First-principles data

* non-crystalline InGaZnO4, Zn atom (bonded to 3 O; 2.26 Å from the defect) at interstitial H (charge -1; as H on metal; nearest metals In at 1.9 Å, Zn at 2.1 Å, Ga at 2.1 Å, Zn at 2.3 Å and In at 3.1 Å): DFT (r2SCAN) (remark: not checked against measurements; a learned potential made the glass; usually not the lowest form at this charge; without the cell's charged background, about 0.2 eV higher per unit of positive charge; with the core hole its sign may differ) initial-state Zn 1s binding-energy shift (relative to its element's mean in the defect-free film) 0.68 eV, initial-state Zn 1s binding-energy shift (relative to the same atom without the defect) -0.12 eV